First-principles data

| formula | space group | theory | result | expt. |
|---|---|---|---|---|
| Zr<sub>3</sub>VP<sub>8</sub>O<sub>28</sub> | P1, No. 1 | r2SCAN meta-GGA | ρ 2.96 g cm⁻³; E<sub>compound</sub> − E<sub>competing</sub> phases 24 meV atom⁻¹; E<sub>coh</sub> per atom 5.94 eV per atom | - |
| Sc | Fm-3m | r2SCAN meta-GGA | ρ 2.93 g cm⁻³; E<sub>coh</sub> per atom 3.96 eV per atom; electronic density of states at the Fermi level N(E<sub>F</sub>) 0.969 per eV per atom | Sc (P63/mmc): cohesive energy = 3.82 eV per atom (300 K, heat of atomization); Sc (hexagonal, P63/mmc): density = 2.99 g/cm³ (298 K) |